{"formula": "PtZrGe", "sg": "F-43m", "xc": "GW (G0W0 from PBE)", "computed bandgap [eV]": 1.52}
{"formula": "Pt₅Li", "sg": "P6/mmm", "xc": "PBEsol", "average volume per atom [Å³ per atom]": 17.2}
{"formula": "CaCd2As2", "sg": "P-3m1", "case": "on the lattice of CaCd2P2", "xc": "PBE0@PBE", "computed smallest valence-to-conduction band gap at the same k-point [eV]": 1.893}
{"formula": "rutile-type ruthenia", "case": "uniaxial ε_[001] = +1%, ε_⊥ = 0", "xc": "PBEsol", "⟨d_NN⟩ [angstrom]": 1.938, "minimum first-shell distance around O [angstrom]": 1.938, "first-shell O bond distance (max.) [angstrom]": 1.982}